DFT results

* monoclinic hafnium dioxide, complex formed by silicon incorporated on the hafnium sublattice and a lithium interstitial defect (Si_Hf–Liᵢ), q = -1: r2SCAN (remark: such values missed their lab check) initial-state O 1s binding-energy shift from the perfect crystal (one atom 2.2 Å from the defect's centre, the lower in value of 2 sorts there) -0.76 eV, initial-state O 1s binding-energy shift from the perfect crystal (mean over 2 atoms 2.2 Å from the defect's centre, the higher in value of 2 sorts there) -0.70 eV, initial-state O 1s binding-energy shift from the perfect crystal (one atom 2.3 Å from the defect's centre) 0.01 eV, initial-state O 1s binding-energy shift from the perfect crystal (one atom 2.4 Å from the defect's centre, the lower in value of 2 sorts there) -0.69 eV, initial-state O 1s binding-energy shift from the perfect crystal (one atom 2.4 Å from the defect's centre, the higher in value of 2 sorts there) 0.13 eV, initial-state O 1s binding-energy shift from the perfect crystal (one atom 2.6 Å from the defect's centre) 0.18 eV
* monoclinic ZrO2 (P21/c), Hf on Zr's site next to interstitial H, charge +1: r2SCAN (remark: such values missed their lab check) initial-state O 1s binding-energy shift from the perfect crystal (one atom 5.3 Å from the defect's centre) 0.31 eV
* HfZrO4 (Pc), Ga on Hf's site next to Ga on Hf's site, polar orthorhombic phase, Hf and Zr in alternate (001) planes, charge -2: r2SCAN (remark: such values missed their lab check) initial-state O 1s binding-energy shift from the perfect crystal (one atom 4.9 Å from the defect's centre) -0.17 eV
* β-Ga2O3 (C2/m), Al on Ga's site next to Al on Ga's site, charge 0, on the Ga site with 6 O at 1.94 to 2.08 Å: r2SCAN (remark: such values missed their lab check) initial-state O 1s binding-energy shift from the perfect crystal (mean over 2 atoms 1.3 Å from the defect's centre) -0.21 eV, initial-state O 1s binding-energy shift from the perfect crystal (mean over 2 atoms 2.3 Å from the defect's centre) -0.18 eV, initial-state O 1s binding-energy shift from the perfect crystal (mean over 2 atoms 2.5 Å from the defect's centre) -0.06 eV, initial-state O 1s binding-energy shift from the perfect crystal (mean over 4 atoms 3.1 Å from the defect's centre) -0.14 eV